First-principles data

Calculations on the reaction HCHO* → CH2* + O* on Ir(111) precovered with 1.9 (EtCp) per nm² (1.61 nm² cell) with harmonic transition-state theory on optB88-vdW//rev-vdW-DF2 (remark: the same calculation in rev-vdW-DF2 missed its lab check on clean surfaces' barriers) yield a 200 °C forward rate constant, log10(k/s⁻¹) of 3.7, a 300 °C forward rate constant, log10(k/s⁻¹) of 5.4 and a 400 °C forward rate constant, log10(k/s⁻¹) of 6.6.